## GaV2N (R-3m, #166)
r2SCAN results
interband part of Im ε(ω) at a photon energy of 0.5 eV: 42
interband part of Im ε(ω) at a photon energy of 0.75 eV: 55
interband part of Im ε(ω) at a photon energy of 1 eV: 44
interband part of Im ε(ω) at a photon energy of 1.25 eV: 36
interband part of Im ε(ω) at a photon energy of 1.5 eV: 30
interband part of Im ε(ω) at a photon energy of 2 eV: 20

## Al2Nb3Hf3 (Pmmm, #47)
r2SCAN results
interband part of Im ε(ω) at a photon energy of 3 eV: 19
interband part of Im ε(ω) at a photon energy of 5 eV: 8.0

## Au2AgPd3 (Cmmm, #65)
r2SCAN results
interband part of Im ε(ω) at a photon energy of 0.5 eV: 27
interband part of Im ε(ω) at a photon energy of 0.75 eV: 26
interband part of Im ε(ω) at a photon energy of 1 eV: 24
interband part of Im ε(ω) at a photon energy of 1.25 eV: 21
interband part of Im ε(ω) at a photon energy of 1.5 eV: 18
interband part of Im ε(ω) at a photon energy of 2 eV: 15

## simple cubic BiBaO3
r2SCAN results
interband part of Im ε(ω) at a photon energy of 0.5 eV: 0.00
interband part of Im ε(ω) at a photon energy of 0.75 eV: 0.00
interband part of Im ε(ω) at a photon energy of 1 eV: 0.00
interband part of Im ε(ω) at a photon energy of 1.25 eV: 0.00
interband part of Im ε(ω) at a photon energy of 1.5 eV: 0.00
interband part of Im ε(ω) at a photon energy of 2 eV: 0.00

## ordered SrSn0.5Ge0.5 (P21/m, #11)
r2SCAN results
interband part of Im ε(ω) at a photon energy of 3 eV: 14
interband part of Im ε(ω) at a photon energy of 5 eV: 5.3

## Zn11MgY (C2/m, #12)
r2SCAN results
interband part of Im ε(ω) at a photon energy of 0.5 eV: 73
interband part of Im ε(ω) at a photon energy of 0.75 eV: 58
interband part of Im ε(ω) at a photon energy of 1 eV: 54
interband part of Im ε(ω) at a photon energy of 1.25 eV: 37
interband part of Im ε(ω) at a photon energy of 1.5 eV: 36
interband part of Im ε(ω) at a photon energy of 2 eV: 40

## ordered ScGa0.5Al0.5 (P4/mmm, #123)
r2SCAN results
interband part of Im ε(ω) at a photon energy of 0.5 eV: 11
interband part of Im ε(ω) at a photon energy of 0.75 eV: 14
interband part of Im ε(ω) at a photon energy of 1 eV: 21
interband part of Im ε(ω) at a photon energy of 1.25 eV: 36
interband part of Im ε(ω) at a photon energy of 1.5 eV: 32
interband part of Im ε(ω) at a photon energy of 2 eV: 28

## SnZn2Y (P4/mmm, #123)
r2SCAN results
interband part of Im ε(ω) at a photon energy of 0.5 eV: 20
interband part of Im ε(ω) at a photon energy of 0.75 eV: 20
interband part of Im ε(ω) at a photon energy of 1 eV: 26
interband part of Im ε(ω) at a photon energy of 1.25 eV: 37
interband part of Im ε(ω) at a photon energy of 1.5 eV: 38
interband part of Im ε(ω) at a photon energy of 2 eV: 31

## RhNiLa4 (P21/m, #11)
r2SCAN results
interband part of Im ε(ω) at a photon energy of 0.5 eV: 90
interband part of Im ε(ω) at a photon energy of 0.75 eV: 60
interband part of Im ε(ω) at a photon energy of 1 eV: 39
interband part of Im ε(ω) at a photon energy of 1.25 eV: 31
interband part of Im ε(ω) at a photon energy of 1.5 eV: 24
interband part of Im ε(ω) at a photon energy of 2 eV: 17

## PaPdBa2O6 (P4/mmm, #123)
r2SCAN results
interband part of Im ε(ω) at a photon energy of 0.5 eV: 0.83
interband part of Im ε(ω) at a photon energy of 0.75 eV: 4.1
interband part of Im ε(ω) at a photon energy of 1 eV: 4.2
interband part of Im ε(ω) at a photon energy of 1.25 eV: 3.5
interband part of Im ε(ω) at a photon energy of 1.5 eV: 2.5
interband part of Im ε(ω) at a photon energy of 2 eV: 0.85

## Al4Zn2La (Cmmm, #65)
r2SCAN results
interband part of Im ε(ω) at a photon energy of 0.5 eV: 93
interband part of Im ε(ω) at a photon energy of 0.75 eV: 62
interband part of Im ε(ω) at a photon energy of 1 eV: 51
interband part of Im ε(ω) at a photon energy of 1.25 eV: 49
interband part of Im ε(ω) at a photon energy of 1.5 eV: 46
interband part of Im ε(ω) at a photon energy of 2 eV: 30

## Rh6FeMn (P4/mmm, #123)
r2SCAN results
interband part of Im ε(ω) at a photon energy of 3 eV: 17
interband part of Im ε(ω) at a photon energy of 5 eV: 4.8

## NbGe2 (P6222)
r2SCAN results
interband part of Im ε(ω) at a photon energy of 0.5 eV: 34
interband part of Im ε(ω) at a photon energy of 0.75 eV: 22
interband part of Im ε(ω) at a photon energy of 1 eV: 28
interband part of Im ε(ω) at a photon energy of 1.25 eV: 22
interband part of Im ε(ω) at a photon energy of 1.5 eV: 19
interband part of Im ε(ω) at a photon energy of 2 eV: 36

## AuPd3Sr2Ge4 (P-4m2, #115)
r2SCAN results
interband part of Im ε(ω) at a photon energy of 0.5 eV: 60
interband part of Im ε(ω) at a photon energy of 0.75 eV: 49
interband part of Im ε(ω) at a photon energy of 1 eV: 36
interband part of Im ε(ω) at a photon energy of 1.25 eV: 25
interband part of Im ε(ω) at a photon energy of 1.5 eV: 17
interband part of Im ε(ω) at a photon energy of 2 eV: 9.8

## RhSr2As (Amm2, #38)
r2SCAN+rVV10 results
interband part of Im ε(ω) at a photon energy of 3 eV: 7.5
interband part of Im ε(ω) at a photon energy of 5 eV: 5.2

## Ga2Ni2Y (I4/mmm, #139)
r2SCAN results
interband part of Im ε(ω) at a photon energy of 0.5 eV: 45
interband part of Im ε(ω) at a photon energy of 0.75 eV: 39
interband part of Im ε(ω) at a photon energy of 1 eV: 26
interband part of Im ε(ω) at a photon energy of 1.25 eV: 15
interband part of Im ε(ω) at a photon energy of 1.5 eV: 19
interband part of Im ε(ω) at a photon energy of 2 eV: 13